[GW (G₀W₀@r2SCAN)] In₆GaAs₇ [R3, no. 146], on the lattice of In6GaP7: computed band gap = 1.09 eV
[HSE] Ce₄Pt₃GeIn₂ [Amm2, no. 38]: computed band gap = 0.00 eV